DFT results

With RPA@r²SCAN, we obtain for fluorite-type germanium dioxide an energy relative to the Pa-3 structure of 548.5 meV/atom.